Computed values

According to r2SCAN+rVV10, C₂₆H₃₄N₄O₆S₂ in P-1 has an atomic volume of 9.1 Å³/atom. According to r2SCAN with spin–orbit coupling, Ba₄PoSe₃ in Pmmm has a SOC-induced valence-band spin splitting of 0.00 meV, a valence-band spin-splitting constant of 0.00 eV Å, a conduction band spin-splitting energy of 0.00 meV and a conduction-band spin-splitting coefficient α of 0.00 eV Å. According to r2SCAN+rVV10, C₂₄H₄₂As₂Cl₂Pt in P-1 has a dNN(C–H) of 1.08 angstrom, a C–C nearest-neighbor distance of 1.33 angstrom, a dNN(C–As) of 1.96 angstrom and a dNN(Pt–Cl) of 2.32 angstrom. At the r2SCAN meta-GGA level, Sc₈CP₃S₃ in R-3m shows a CIE 1976 lightness of 59, a CIELAB a* of -6, a colour coordinate b* of -9 and a C*ab of 11. At the r2SCAN meta-GGA level, Pt₂TiAl in Pmmm shows a bulk modulus (K) of 198 GPa. According to r2SCAN+rVV10, VHSeS in R3m has a valence-band hole effective mass within the ab plane of 1.7 mₑ and a c-axis hole mass mh,c of 0.95 mₑ. At the r2SCAN shifted to the HSE06 gap level, TlAgPbF₆ in P4₂nm shows a photon energy hν at the 1 per micron onset of direct absorption of 3.49 eV, a calculated offset of the absorption onset above the band gap of 0.06 eV, a photon energy hν at the 10 per micron onset of direct absorption of 3.49 eV, a direct contribution to the absorption coefficient at 589 nm of 0.00 per μm and an ideal solar cell efficiency for a 0.5 μm thick absorber with direct absorption only of 1.3 %. At the r2SCAN meta-GGA level, Nb5Ru6In in P2/m shows a ρλ product along the least favorable axis of 23.4 ×10⁻¹⁶ Ω m². At the r2SCAN meta-GGA level, Zr2FeIr in Fm-3m shows a free-carrier plasma frequency of 4.06 eV, a √⟨v_F²⟩ of 5.01 ×10⁵ m/s, a resistivity–mean free path product (ρλ) of 15.6 ×10⁻¹⁶ Ω m² and a spin polarization of the current of 66 %. According to r2SCAN+U+rVV10, MnGa₂Br₄Cl₄ in C2/m has a spacing between the uppermost valence band and the next one of like spin of 0.32 eV. At the r2SCAN meta-GGA level, α-Li₃BN₂ shows a magnitude of the N quadrupole coupling constant of 0.424 MHz and a highest NQR transition frequency for N of 0.374 MHz. According to r2SCAN meta-GGA, RaZn₂O₃ in I4/mmm has an atomic volume of 13.8 Å³/atom.